Calculations on tetragonal AuCu<sub>6</sub>Zn (P4/mmm) with PBEsol yield an incompressibility of 162 GPa. Calculations on tetragonal Ti<sub>5</sub>Pd (P4/mmm) with BEEF-vdW yield a formation energy from the elements of -0.2 eV atom⁻¹.